Computed values

Formula & Space group & System & Theory & Remark & Result \\
\hline
Heusler FeCo2Ge & Fm-3m & - & rMS-RPBEl & doubtful: the average over energy may be far from the value at the Fermi level itself, and can even change the other way & N(E) within ~0.4 eV of E$_{F}$ 0.544 states/eV per atom; DOS spin polarization near E$_{F}$ -40.85 % \\
ω-Ti & - & Li$_{Ti}$ (14-fold site), 2.78% Li doping & PBEsol & - & N(E) within ~0.4 eV of E$_{F}$ 1.131 states/eV per atom \\
Ca$_{2}$Pd$_{3}$Ag & R$\bar{3}$m, #166 & - & optPBE-vdW & - & N(E) within ~0.4 eV of E$_{F}$ 0.417 states/eV per atom; shear modulus (VRH average) 34.06 GPa; Young's modulus (Voigt–Reuss–Hill average) 90.05 GPa; c$_{11}$ 135.5 GPa; c$_{12}$ 58.56 GPa; c$_{13}$ 55.54 GPa \\
Ca$_{2}$MgCu$_{4}$Si$_{3}$ & P$\bar{4}$m2, #115 & Sb$_{Si}$ (4-fold site), 1 of 12 replaced & r²SCAN & - & N(E) within ~0.4 eV of E$_{F}$ 0.368 states/eV per atom \\
ScZrZn$_{2}$ & Fm$\bar{3}$m, #225 & - & HSE06 & - & N(E) within ~0.4 eV of E$_{F}$ 0.587 states/eV per atom \\
Ta & P63/mmc & - & rev-vdW-DF2 & - & N(E) within ~0.4 eV of E$_{F}$ 0.751 states/eV per atom \\
Ti$_{3}$AlC & Cmcm, #63 & Al$_{i}$ (q = 0), supercell size: 30 atoms & LDA & - & N(E) within ~0.4 eV of E$_{F}$ 0.699 states/eV per atom \\
InAl$_{5}$ & P4/mmm, #123 & Ge$_{Al}$ (site 1 of 3), 1 of 20 replaced & LDA & - & N(E) within ~0.4 eV of E$_{F}$ 0.425 states/eV per atom \\
Sn$_{5}$Ge$_{7}$ & P3, #143 & P$_{Ge}$ (next to 1 Ge and 3 Sn), 1 of 21 replaced & HSE06 & - & N(E) within ~0.4 eV of E$_{F}$ 0.171 states/eV per atom \\
Ta$_{4}$MnNb$_{5}$Ni$_{2}$ & C2/m, #12 & - & PBEsol & - & N(E) within ~0.4 eV of E$_{F}$ 1.079 states/eV per atom; shear modulus (VRH average) 68.20 GPa; Young's modulus (Voigt–Reuss–Hill average) 184.2 GPa; maximum zone-centre phonon frequency ω$_{max}$ of the modelled cell 352.1 cm-1; excess enthalpy over a mechanical mixture of R$\bar{3}$m Ta$_{2}$Nb$_{3}$Ni and R$\bar{3}$m Ta$_{2}$Mn$_{3}$Ni 23.79 meV/atom; polycrystalline Poisson's ratio ν (Hill average) 0.350 \\
In$_{4}$HgSe$_{3}$ & Pmn2$_{1}$, #31 & - & LDA & - & N(E) within ~0.4 eV of E$_{F}$ 0.096 states/eV per atom \\
Rh$_{4}$CuAl$_{3}$ & R$\bar{3}$m, #166 & - & LDA (VWN) & - & N(E) within ~0.4 eV of E$_{F}$ 0.380 states/eV per atom \\